With r²SCAN, we obtain for Cu3SbS4 (space group I-42m) (on the lattice of Cu3SbSe4) an average distance from each atom to its closest neighbor of 2.434 Å and an average S-site bond length (4 nearest neighbors) of 2.451 Å. With vdW-DF3-opt1, we obtain for Cd3S2Se (space group Imm2) a volume of 25.9 A^3/atom. Calculations on Sn2Si3C4Ge (space group R3m) with DFT-LDA yield an E_f of 0.50 eV per atom. With GGA-PBEsol, we obtain for DyAu3Ga2 (space group P6/mmm) a total magnetic moment per atom of 0.77 μ_B/atom.